First-principles data

compound & space group & case & method & calculated bandgap [eV] \\
\hline
trigonal PtCuAl & P3m1, no. 156 & using the CoCuAl cell parameters & LDA (VWN) & 0.00 \\